Calculated properties

DFT-PBEsol gives the point defect Ca_La^0 (site 1 of 2) in CaLa5S8 [I-4, #82] (28 atoms per supercell, pure elements as reference) an E_f of 0.04 eV.
N12 predicts that La2IrPd [P2_1/m, #11] (remark: doubtful: it includes the strain energy of another functional's geometry) has a ΔEf of -0.72 eV/atom.
hybrid DFT (HSE06) gives ordered Mg0.5Hg0.5O [R-3m, #166] an incompressibility of 103 GPa.
DFT (r2SCAN) gives PbSn4Se5 [C2/m] a computed HOMO-LUMO energy gap ΔEHL of 0.000 eV.
hybrid DFT (HSE06) predicts that Co3Zn [P4/mmm, #123] (remark: doubtful: the cells may be in different spin or electronic states, so their differences needn't come from the stated change) has a DOS within ~0.2 eV of EF of 0.331 states/eV per atom, a near-EF spin polarization of -41.14 % and a max. atomic spin moment ms of 2.020 μB.
r2SCAN+rVV10 gives a neutral S vacancy (next to 3 Ti) in HfTiS4 [P21/m] (36-atom cell) a total spin magnetic moment of the cell of 1.999 μB and a max. atomic spin moment ms of 0.510 μB.
DFT (r2SCAN) gives WAl5 [P6_322, #182] a DOS within ~0.4 eV of EF of 0.188 states/eV per atom.
DFT (r2SCAN) predicts that the (10-10) surface of MoBiF6 [R-3, #148] (slab thickness = 4.9 Å) has a conduction band minimum below the vacuum level of 3.41 eV.
DFT (LDA) predicts that the point defect B_C (site 7 of 7) in Hf2Ta4NbC7 [I4mm, #107] (doped with 7.14% boron) has a DOS within ~0.4 eV of EF of 0.294 states/eV per atom.
DFT (LDA) predicts that the point defect In_Bi^0 in Bi2InSe4I [C2/m, #12] (24 atoms per supercell, pure elements as reference) (remark: doubtful: it includes the strain energy of another functional's geometry) has an E_f of 0.36 eV.
hybrid DFT (HSE06) gives TiTaNiAu [P4mm, #99] a DOS within ~0.2 eV of EF of 0.376 states/eV per atom and a mean magnitude of the group velocity on the Fermi surface of 5.699 10⁵ m/s.
DFT (r2SCAN) gives the (110) surface of Rh3PtAl4 [P4/mmm, #123] (slab thickness = 4.1 Å) a work function Φ of 4.83 eV.
DFT-PBEsol predicts that Sr2FeCoN4 [Cmc21] has a mean atomic volume of 13.6 Å^3/atom.
r2SCAN+rVV10 gives the point defect Cl_S (site 4 of 5) in Mo2Re2S5Te3 [Pm, #6] (substituted fraction x = 1/10) a lattice parameter a of 5.830 angstrom, a b of 3.220 angstrom, a lattice constant c of 13.39 angstrom, an average nearest-neighbor distance at the 3-coordinate dopant site of 2.515 angstrom and a relative change in volume per atom of 1.636 %.
r2SCAN+SOC gives the (110) surface of Ta5Pt [C2/m, #12] (slab thickness = 6.3 Å) a DOS within ~0.2 eV of EF of 0.832 states/eV per atom.
hybrid DFT (HSE06) gives a neutral O interstitial in Ba3FeBi2O9 [P-3m1] (30-atom cell, from the pure elements) (remark: doubtful: it includes the strain energy of another functional's geometry) an E_f of 1.34 eV.